DFT results

We ran DFT-LDA on the wurtzite polymorph of AlN with 4.17 vacancies per 100 cation sites charge-balanced by 4.17 vacancies per 100 N sites (stress-free Al46N46 supercell, coherent polarization reversal via the layered hexagonal structure) and found that its half of the polarisation reversal 2P_s along the c-axis is 116.6 μC/cm2. We ran r²SCAN on PBEsol geometries on Au_Ir at the 60° 1/2⟨110⟩ dislocation in cubic Ir (Fm-3m, #225) (1/2⟨110⟩(111) slip system, dislocation line along ⟨110⟩, one defect every 8.1 Å along the dislocation) (remark: this method missed its lab check in other metals) and found that its defect–dislocation binding energy, positive for attraction is 0.81 eV. We ran r²SCAN+rVV10 on a free-standing (001) film of 6 cation layers cut from tetragonal (P42/nmc) ZrO2 (indexed on a 3.6 × 3.6 × 5.2 Å cell, with 2 HF taken up on each face per 26 Å² cell) (remark: not checked against measurements; it may have no barrier to the lower form; only metastable) and found that its average bond length of 2-fold coordinated surface F is 2.15 Å, its average Bader charge on surface F atoms bonded to 2 cations is -0.79 e, its average bond length of 2-fold coordinated surface O is 1.98 Å, its average Bader charge on surface O atoms bonded to 2 cations is -1.22 e, its average metal–OH bond length of surface μ_2-OH is 2.14 Å and its average Bader charge per surface OH group with 2 cation neighbors is -0.65 e. When Hf2CuSi4 (Cmcm) (r2SCAN structure, axes c < a < b) is calculated with PBEsol + Boltzmann transport with a constant mean free path (remark: not checked against measurements), the relative resistivity change in a transverse magnetic field (orbital effect, averaged over three axes, B times mean free path of 100 T nm) is 3.5 %, the relative resistivity change in a transverse magnetic field (orbital effect, averaged over three axes, B times mean free path of 1000 T nm) is 92 %, the longitudinal orbital magnetoresistance Δρ/ρ at Bℓ = 100 T nm, averaged over three axes is 1.5 % and the longitudinal orbital magnetoresistance Δρ/ρ at Bℓ = 1000 T nm, averaged over three axes is 22 %. We ran r²SCAN+rVV10 on the reaction [C5H9O2]* + HfCp(NMe2)3 → NMe2* + [C5H9O2]Hf(C5H5)(NMe2)2 (HfCp(NMe2)3 = (cyclopentadienyl)tris(dimethylamido)hafnium) at a full inhibitor layer of pivalic acid (bound by tBuCOOH + OH* → C5H9O2* + H2O; 2.8 per nm²) on amorphous SiO2 with 4.1 OH per 100 Å² of surface (lateral cell area: 1.45 nm²) (remark: a spectator ligand has slipped on or left its metal; one patch of a glass that a learned potential made; the slab has a lower form) and found that its qB(reacting Si, TS) from Bader charge analysis is 3.27 e, its qB(reacting O, TS) from Bader charge analysis is -1.31 e, its qB(reacting Hf, TS) from Bader charge analysis is 2.43 e and its qB(reacting N, TS) from Bader charge analysis is -1.44 e. We ran PBEsol ΔSCF on r²SCAN+rVV10 geometries on a Cl atom (in Cl3Ti; bonded to Ti, and to Hf of the surface; one of 2 alike) of the adsorbed product of the step O-H* + TiCl4 → O-TiCl3* + HCl on hydroxylated monoclinic HfO2(-111), with 2.3 terminal OH and 2.3 bridging OH per nm² (coverage 0.76 per nm²) (remark: its lab check passed, but had no case like this; the product may have lower forms) and found that its EB(Cl 2p3/2) (adsorbate-free surface E_vac = 0, calibrated to one experimental line) is 203.93 eV. When a Zn atom (bonded to 4 O; 3.04 Å from the defect) at an O vacancy holding two H (charge +2; as one H on metal and a hydroxyl; the missing O was bonded to 3 In; nearest metals In at 2.0 Å, In at 2.1 Å, In at 2.3 Å, Zn at 3.1 Å and In at 3.2 Å) in InGaZnO4 in the amorphous phase is calculated with r2SCAN meta-GGA (remark: such values missed their lab check; a learned potential made the glass), the C_Q(⁶⁷Zn) is 27.7 MHz and the asymmetry parameter η of the electric field gradient tensor is 0.62. When loss of NH3⁺ from gaseous GeH2(NH3)⁺ to leave neutral GeH2 is calculated with ωB97M-V//ωB97X-D3(BJ) (remark: not checked against measurements), the D(0 K) is 3.65 eV. When Ni at the Pd site of monolayer PdSe2 in the pentagonal phase (free-standing) is calculated with r²SCAN+rVV10 with spin–orbit coupling (remark: such values missed their lab check), the transition level ε(0/-1) measured from the VBM is 1.92 eV, the transition level ε(0/-1) measured down from the CBM is -0.32 eV and the (0/-1) charge transition level relative to the vacuum level is -3.68 eV. When an anatase TiO2 supercell of 16 formula units with 1 Al and 1 V substituting for Ti (most stable ordering identified (P1), optimized at zero stress, undistorted anatase axes labeled so that a ≤ b, single-domain state at 0 K and fixed strain) is calculated with DFT-LDA (remark: the same calculation in r2SCAN+rVV10 missed its lab check; seems to include a switch that may be irreversible; the cell is polar, so this may be a frozen ferroelectric's response), the differential permittivity along a averaged over fields from −1 to +1 MV/cm is 86.7, the ΔPa at E = 1 MV/cm (stiffer polarity) is 4.20 μC/cm2, the energy storage density at 1 MV/cm along the a axis, in the stiffer sense is 2.05 J/cm³, the dielectric polarisation induced along a by a 1 MV cm⁻¹ field in the higher-permittivity sense is 10.99 μC/cm2 and the energy storage density at 1 MV/cm along the a axis, in the softer sense is 2.60 J/cm³. We ran binary-encounter-Bethe (BEB) theory on Hartree-Fock orbitals with an ωB97M-V threshold on gaseous CrS (name: chromium monosulfide) (remark: not checked against measurements; its ionization threshold is unsure; Hartree-Fock's electronic state may differ from DFT's; spin-contaminated) and found that its electron-impact total ionization cross section (TICS) at 8 eV is 0.0389 Å², its electron-impact total ionization cross section (TICS) at 10 eV is 0.422 Å², its electron-impact total ionization cross section (TICS) at 12 eV is 1.20 Å², its electron-impact total ionization cross section (TICS) at 15 eV is 2.57 Å², its electron-impact total ionization cross section (TICS) at 20 eV is 4.35 Å² and its electron-impact total ionization cross section (TICS) at 30 eV is 6.38 Å². We ran r2SCAN meta-GGA on an O atom (bonded to 1 In and 3 Zn; 2.58 Å from the defect) at an O vacancy holding one H (charge +1; as H on metal; the missing O was bonded to 3 In and 1 Zn; nearest metals Zn at 2.2 Å, In at 2.2 Å, In at 2.3 Å, In at 2.3 Å and Zn at 3.4 Å) in non-crystalline In-Zn oxide of metal composition In:Zn = 2:1 (remark: such values missed their lab check; a learned potential made the glass) and found that its ¹⁷O quadrupole coupling C_Q (eQV_zz/h) is 1.89 MHz and its asymmetry parameter η of the electric field gradient tensor is 0.86.